ordered Mg0.5Zn0.5F2 [Cmmm] was studied in GGA-PBE, where its calculated smallest direct gap equals 4.834 eV.

A Te(i)⁰ center in TeSe5 [P1] (cell size N_atoms = 30) was studied in PBE0 (remark: doubtful), where its calculated widest gap near the Fermi level equals 1.815 eV and its calculated gap between filled and empty levels equals 1.815 eV.

Within DFT-LDA, a (11-20)-oriented surface of ordered Sc0.5Ga0.5N [P3m1] (8.4-Å-thick slab) is found to have a calculated smallest direct gap of 1.853 eV.

Within r²SCAN, Mg3Cd2Be3S8 [Cmm2] is found to have an electron effective mass of 0.28 electron masses.

Within GGA-PBE, the (010) surface of HfZrN2 [C2/m] (8.0 Å film) (remark: doubtful: it includes the strain energy of another functional's geometry) is found to have a surface energy of 2.77 J/m².

Within GGA-PBE, Mg substituting for Ga in InGaPAs [P-4m2] (under +1.5% of biaxial strain in the (001) plane (on the ordered crystal's own axes), 1 in 8) (remark: doubtful: it includes the strain energy of another functional's geometry) is found to have a substitution energy of 0.29 eV.

CoNiO4 [P2/m] was studied in DFT-LDA, where its magnetic moment equals 0.15 μB per atom.

A Bi(Te)⁰ center (next to 3 Ge) in a sheet of GeBi2Te4 (+1% in-plane biaxial strain, 28-atom supercell) was studied in GGA-PBE (remark: doubtful), where its net spin moment of the cell equals 0.000 μB and its largest spin moment on one atom equals 0.000 μB.

Hg substituting for Cd (site 2 of 3) in Mg2Cd3Te5 [Cm] (1 in 9) was studied in SevenNet-l3i5 (machine-learned potential), where its substitution energy equals 0.64 eV.

A (001)-oriented surface of bismuth phosphate [Cmcm] (10.8-Å-thick slab) was studied in GGA-PBEsol, where its mean distance to the nearest neighbour equals 1.676 Å, its distance between the film's outermost nuclei equals 9.594 Å and its shortest distance between two atoms equals 1.538 Å.

Within PBE+D3(BJ), a Te(Se) center in rock-salt calcium selenide [Fm-3m] (substituted fraction x = 1/16) (remark: doubtful: it includes the strain energy of another functional's geometry) is found to have a substitution energy of 1.01 eV.

Within r²SCAN, an atomically thin sheet of HfVS4 [C2/m] (2-layer slab) is found to have a magnetic moment of 0.17 μB per atom.

Within GGA-PBE, a Bi(Pb) center in PbB2GeO6 [R-3] (substituted fraction x = 1/4) is found to have a substitution energy of 2.38 eV.

A Bi(Cd) center in defect chalcopyrite cadmium gallium selenide (substituted fraction x = 1/5) was studied in vdW-DF2, where its net spin moment of the cell equals 0.926 μB and its largest spin moment on one atom equals 0.394 μB.

Within MACE-MPA-0+D3(BJ) (machine-learned potential), a neutral Hf vacancy in HfNCl [R-3m] (under +1.6% of biaxial strain in the (0001) plane (on the ordered crystal's own axes), 24-atom cell, from the pure elements) is found to have a formation energy of 10.76 eV.

Within r²SCAN+rVV10, a sheet of TaRhTe2S2 (remark: doubtful: it includes the strain energy of another functional's geometry) is found to have an energy of mixing from TaRhTe4 and TaRhS4 as such sheets of -43.88 meV/atom.

Within r²SCAN, a (10-10)-oriented surface of Ta2NbN3 [P-62c] (9.1-Å-thick slab) is found to have a density of states within about 0.2 eV of the Fermi level of 0.374 states/eV per atom.

Within GGA-PBE, Zr2Fe2AsI [R3m] is found to have a lattice constant a of 4.221 Å and a lattice constant c of 20.85 Å.

Within r²SCAN+rVV10, Ca2SrMgSi2 [P21/c] (remark: doubtful: it includes the strain energy of another functional's geometry) is found to have a formation energy of -0.45 eV per atom.

A (100)-oriented surface of orthorhombic dinickel germanide (7.7-Å-thick slab) was studied in GGA-PBE, where its mean distance to the nearest neighbour equals 2.375 Å, its distance between the film's outermost nuclei equals 6.629 Å and its shortest distance between two atoms equals 2.327 Å.

Within r²SCAN+D3(BJ), Sc substituting for Mo (next to 6 S) in MoSSe [P-6m2] (1 in 8) is found to have a lattice constant a of 3.298 Å, a lattice constant c of 12.44 Å, a mean distance from the doped site to its 6 nearest neighbours of 2.512 Å and a change in volume per atom of 2.220 %.

Within PBE+D3(BJ), a Te(Se)⁰ center (next to 1 Bi and 2 Sb) in ordered BiSbSe1.5Te1.5 [P1] (supercell size: 30 atoms, reference: pure elements) is found to have a formation energy of 0.25 eV.

Within GGA-PBEsol, a (010)-oriented surface of TaNbO5 [Cm] (7.7-Å-thick slab) is found to have an electron affinity of 4.06 eV.

Within RPBE, a slab model of the (11-20) surface of vanadium nitride (thickness t ≈ 8 Å) (remark: doubtful) is found to have a density of states within about 0.2 eV of the Fermi level of 0.606 states/eV per atom.